formula  case  functional  remark  log10 of the site-normalised net rate (s⁻¹) at 150 °C, parallel reactions not considered  log10 of the site-normalised net rate (s⁻¹) at 250 °C, parallel reactions not considered  log10 of the site-normalised net rate (s⁻¹) at 350 °C, parallel reactions not considered  log10 of the site-normalised net rate (s⁻¹) at 450 °C, parallel reactions not considered
amorphous HfO2 with 6.7 OH per nm²  reaction O-H* + CoCp(CO)2 → O-Co(CO)2* + CpH (CoCp(CO)2 = dicarbonyl(cyclopentadienyl)cobalt), 1.19 nm² cell, gas at 10 Pa  transition-state theory on HSE06-D3(BJ)//r2SCAN+rVV10  r2SCAN+rVV10 missed its lab check on sticking probabilities; one patch of a glass that a learned potential made; other bonds change too; the saddle may be that of another motion; with estimated vibrations  -13.3  -10.9  -9.2  -8.0